r2SCAN+rVV10 predicts that the potassium lithium cadmium telluride KLiCdTe₂ in P3m1 has a magnetization M of 0.0 Bohr magnetons per atom.
rev-vdW-DF2 predicts that TaI₂OF₅ in Cm has a magnetization M of 0.0 Bohr magnetons per atom.
r2SCAN meta-GGA gives intermetallic Ra₃Hg₂ in P4/mbm a magnetization M of 0.0 Bohr magnetons per atom.
r2SCAN meta-GGA gives PbGa2S4 in I-4 a magnetization M of 0.0 Bohr magnetons per atom.
r2SCAN meta-GGA predicts that ordered Zr₀.₅Ti₀.₅N in R3̄m has a magnetization M of 0.0 Bohr magnetons per atom.
DFT (PBEsol) gives Th₃C₂Te in P3̄m1 a magnetization M of 0.0 Bohr magnetons per atom.
r2SCAN meta-GGA predicts that the sodium palladium oxide Na₃₂PdO₁₅ in Im3̄m has a magnetization M of 0.0 Bohr magnetons per atom.
r2SCAN+rVV10 predicts that the molybdenum phosphide MoP₂ in Cmc2₁ has a magnetization M of 0.0 Bohr magnetons per atom.
r2SCAN meta-GGA gives K₂Ca₂NF₃ in R3̄m a magnetization M of 0.0 Bohr magnetons per atom.
HSE06+D3 predicts that PSI in P2₁/c has a magnetization M of 0.0 Bohr magnetons per atom.
r2SCAN meta-GGA gives Zn2GeO4 in I-42d a magnetization M of 0.0 Bohr magnetons per atom.
HSE06 hybrid DFT gives the strontium lead sulfide Sr₃PbS₄ in Pm3̄m a magnetization M of 0.0 Bohr magnetons per atom.
r2SCAN+rVV10 predicts that the beryllium arsenide BeAs in P4/nmm has a magnetization M of 0.0 Bohr magnetons per atom.
r2SCAN+rVV10 gives intermetallic BaSn₂ in P3̄m1 a magnetization M of 0.0 Bohr magnetons per atom.
r2SCAN+U predicts that the nickel fluoride Ni₂F₅ in Cmmm has a magnetization M of 0.0 Bohr magnetons per atom.
optB86b-vdW gives La2PBr2 in P-3m1 a magnetization M of 0.0 Bohr magnetons per atom.
r2SCAN+rVV10 predicts that the thallium barium scandium bromide TlBaScBr₆ in Pc has a magnetization M of 0.0 Bohr magnetons per atom.
r2SCAN+rVV10 gives MgRhSeCl₃ in P2₁/m a magnetization M of 0.0 Bohr magnetons per atom.
DFT-LDA gives the lithium magnesium silicide Li₂MgSi in P6₃mc a magnetization M of 0.0 Bohr magnetons per atom.
r2SCAN+rVV10 gives Li2PdPt in P-6m2 a magnetization M of 0.0 Bohr magnetons per atom.
DFT (PBEsol) predicts that intermetallic Sc₂BeHg in Fm3̄m has a magnetization M of 0.0 Bohr magnetons per atom.
r2SCAN meta-GGA gives YFeC in P42/mmc a magnetization M of 0.0 Bohr magnetons per atom.
r2SCAN+rVV10 gives the sodium beryllium iodide Na₂BeI₄ in P2₁ a magnetization M of 0.0 Bohr magnetons per atom.
r2SCAN+rVV10 predicts that BaGe₃Se₆ in P1 has a magnetization M of 0.0 Bohr magnetons per atom.
r2SCAN+rVV10 gives K₂TeI₂Br₄ in I4/m a magnetization M of 0.0 Bohr magnetons per atom.
r2SCAN+rVV10 predicts that intermetallic Li₉Al₄ in C2/m has a magnetization M of 0.0 Bohr magnetons per atom.
r2SCAN meta-GGA predicts that intermetallic BaPd₃Al₂ in P6/mmm has a magnetization M of 0.0 Bohr magnetons per atom.
DFT (PBEsol) predicts that the copper zirconium telluride CuZr₃Te₆ in P2₁/m has a magnetization M of 0.0 Bohr magnetons per atom.
r2SCAN+rVV10 gives the sodium copper gold antimonide Na₄CuAuSb₂ in C2/m a magnetization M of 0.0 Bohr magnetons per atom.
DFT (PBE) predicts that Li2CaGe2 in I4/mmm has a magnetization M of 0.0 Bohr magnetons per atom.
r2SCAN meta-GGA predicts that intermetallic NbAu₂ in Immm has a magnetization M of 0.0 Bohr magnetons per atom.
r2SCAN meta-GGA gives the lithium copper oxide LiCuO in P6₃/mmc a magnetization M of 0.0 Bohr magnetons per atom.